First-principles data

Compound  Space group  System  Functional  Remark  Result
MnRb₂Br₄  I4/mmm  -  HSE  not the ground state  volume 35.5 Å³/atom
InB₃N₄  Cm  -  GGA-PBEsol  -  conduction-band effective mass 0.37 m_e
BaCoCu2O4  P4/mmm  on the lattice of SrCoCu2O4  GGA-PBEsol  without LO-TO splitting  highest Γ-point phonon frequency 629 cm⁻¹
ordered Zr₀.₅Ti₀.₅Si₂  Amm2  -  LDA  -  electronic DOS in a window of about ±0.2 eV centered on the Fermi energy 0.240 states/eV per atom
CoRhTa  P6₃/mmc  -  r²SCAN  -  electronic DOS in a window of about ±0.2 eV centered on the Fermi energy 0.905 states/eV per atom
ZrPbF₆  Fm3̄m  -  GW (G0W0 from r²SCAN)  -  theoretical band gap 9.30 eV
InAl₂Co₆Hf₃  Immm  -  GGA-PBEsol  -  net spin moment 0.25 Bohr magnetons per atom
CsLiI2  P4/nmm  +3% uniaxial strain along [001]  G0W0+BSE  -  n at 589 nm including e–h interaction 1.861
SnCu₃  P6₃/mmc  -1% isotropic strain within the (0001) plane  r²SCAN  -  strain perpendicular to the (0001) plane 0.920 %
HfGeS₂  R3̄m  -  HSE  -  electronic DOS in a window of about ±0.2 eV centered on the Fermi energy 0.374 states/eV per atom; mean carrier speed at the Fermi energy 7.528 10⁵ m/s
Y2VIr3  R-3m  -  rVV10  -  electronic DOS in a window of about ±0.2 eV centered on the Fermi energy 0.596 states/eV per atom
InZnAu₄Ba  I4̄m2  -  HSE  -  bulk elastic modulus 75 GPa
Zr2CoNi  P21/m  +0.5% biaxial strain in the (001) plane  EAM (force field)  doubtful: it relaxed to a cell whose proportions differ from the given one's by over 8%  strain-induced change in total energy 0.270 meV per atom; average in-plane stress (tensile positive) 0.572 GPa
ordered Cs₀.₅RbK₀.₅S  P4̄m2  +2.4% uniaxial deformation along [100]  r²SCAN  -  theoretical band gap 2.34 eV
ε-InNi  P6/mmm  -  r²SCAN  without LO-TO splitting  highest Γ-point phonon frequency 244 cm⁻¹
AlB3N4  P-4m2  +3% uniaxial strain along [110]  HSE  -  theoretical smallest direct gap 4.698 eV
InSbS₃  Pnma  -  SOGGA  -  formation energy per atom -0.44 eV/atom
SnInSrH  P3m1  -  LDA  doubtful: it includes the strain energy of another functional's geometry  formation energy per atom -0.47 eV/atom
ZnMg₂P₂  P3m1  -  r²SCAN  doubtful: two programs disagree under PBEsol  mean κ_lat (T = 300 K) 2.042 W m-1 K-1; lattice thermal conductivity κ_L along c at room temperature 1.370 W m-1 K-1
SnCaKRbO₄  P2/m  -  r²SCAN  -  mean nearest-neighbour (NN) distance of potassium for a coordination number of 6 2.706 angstrom; mean nearest-neighbour (NN) distance of rubidium for a coordination number of 6 2.877 angstrom
AgAcOSe  P4/nmm  -  vdW-DF-cx  -  theoretical smallest direct gap 1.017 eV
Mg₃GeS₄  I4̄2m  -  TM  -  theoretical band gap 1.17 eV
Ba3SrTa2O9  P-3m1  +2% biaxial strain in the (0001) plane  HSE  -  theoretical band gap 4.71 eV
CaCu4P2  R-3m  +1% biaxial strain in the (0001) plane, other dimensions held  LDA  -  electronic DOS in a window of about ±0.2 eV centered on the Fermi energy 0.193 states/eV per atom
V₂WC₃  Cm  -  r²SCAN  -  average nearest-neighbor distance at the 6-coordinate V site 2.133 angstrom
Ni₅Ge  P2/m  -  HSE  -  theoretical band gap 0.00 eV
Er₂CaS₃  P3̄m1  -  PET-OMat-S (machine-learned potential)  -  lowest Γ-point phonon frequency excluding acoustic modes (imaginary reported as negative) 90.87 cm⁻¹
ordered Ta₀.₅Nb₀.₅WP₂  P6̄m2  -  r²SCAN  -  300 K lattice-scattering resistivity in the basal plane 19.66 uOhm cm; electron-phonon coupling parameter 0.322; electron mean free path at room temperature 8.155 nm
RhBaAsO₆  P312  -  r²SCAN  without LO-TO splitting  highest Γ-point phonon frequency 699 cm⁻¹
SnNbZr  I4/mmm  -  GGA-PBEsol  -  bulk elastic modulus 136 GPa
HgNiYGe₂  I4̄m2  -  r²SCAN  -  electronic DOS in a window of about ±0.2 eV centered on the Fermi energy 0.244 states/eV per atom
ZrAg₃NaS₄  P4̄3m  -  r²SCAN  -  ε(0) 6.8